Computed values

We ran optB88-vdW//rev-vdW-DF2 on Mo(CO)6(a) → Mo(CO)5(a) + CO(a) on the molybdenum (111) surface (remark: this method puts whole depositions too far uphill) and found that its reaction energy with each species adsorbed separately is -0.95 eV.
When the reaction HfCp2Cl2 → C10H9Cl2Hf* + H* (by C-H scission; HfCp2Cl2 = dichlorobis(cyclopentadienyl)hafnium) at a full inhibitor layer of butanethiol (bound by BuSH → C4H9S* + ½ H2; 5.7 per nm²), less one molecule per cell, on pristine Ru(0001) (1.57 nm² cell) is calculated with rev-vdW-DF2//r²SCAN+rVV10 (remark: not checked against measurements), the reaction energy from the separated reactants to the adsorbed products is 0.85 eV.
We ran r²SCAN+rVV10 on the reaction Ru(C5H5)* + H2 → RuH* + CpH on methylated amorphous SiO2 (a model of SiOCH), with 2.8 Si-CH3 and 1.4 OH per nm², carrying the product of O-H* + RuCp2 → O-Ru(C5H5)* + CpH (1.45 nm² cell) (remark: not checked against measurements; one patch of a glass that a learned potential made; the slab may have a lower form) and found that its reaction energy from the separated reactants to the adsorbed products is -0.14 eV, its E(separated products) − E(separated reactants) is 2.90 eV and its by-product desorption energy is 3.04 eV.
We ran HSE06-D3(BJ)//r²SCAN+rVV10 on the reaction O-H* + Ti(NMe2)4 → O-Ti(NMe2)3* + HNMe2 (Ti(NMe2)4 = tetrakis(dimethylamido)titanium) on amorphous Al2O3 with 7.2×10¹⁴ OH/cm² (1.11 nm² cell) (remark: not checked against measurements; one patch of a glass that a learned potential made; the slab has a lower form) and found that its overall reaction energy, separated reactants to separated products (annealed surface) is -2.23 eV.
When the reaction CH3CH2CH2* → CH3CHCH2* + H* on Cu(111) is calculated with r²SCAN+rVV10//rev-vdW-DF2 (remark: not checked against measurements), the reaction energy with each species adsorbed separately is -0.05 eV.
We ran RPBE//rev-vdW-DF2 on the reaction hfac* + HI* → Hhfac* + I* on Rh(111) (Hhfac: hexafluoroacetylacetone (enol), hfac: hexafluoroacetylacetonate) (remark: not checked against measurements) and found that its reaction energy with each species adsorbed separately is -1.82 eV.